DFT results

With HSE06, we obtain for diffusion of interstitial H in α-alumina (No. 167) (path: the lowest for long-range travel, charge +1) (remark: not checked against measurements) a diffusion energy barrier of 0.87 eV, a migration volume (positive if pressure raises the barrier) of 0.5 Å^3, a rate of change of the diffusion barrier with equibiaxial tensile strain in the (001) plane of 9 meV/%, a (∂Em/∂ε)_min over orientations, uniaxial stress along [100], tension positive of -18 meV/% and an upper limit over orientations of the slope of hopping barrier versus tensile strain, uniaxial loading along [100] of 46 meV/%.
Calculations on the Si adatom on the terminating Si layer of C49-structured TiSi2(110) (surface atoms repositioned to the most stable arrangement identified in the cell of the ideal termination) with RPBE (remark: the same calculation in r2SCAN missed its lab check on pure metals' adatoms; its lowest form is 2 × Si vacancy plus 3 × Si adatom; a lower path may exist; a lower form of the defect may exist; may not be converged with the cell's size; uses lower magnetic states in which it wasn't relaxed; another, rearranged cut of this plane is lower; this form of the face wouldn't be stable in equilibrium) yield a migration energy barrier transverse to [001] of 1.82 eV, a migration energy barrier Em across [001] with respect to the path's lowest metastable configuration of 1.65 eV and a relative saddle energy (path ⊥ [001], unreconstructed defect taken as zero) of 1.54 eV.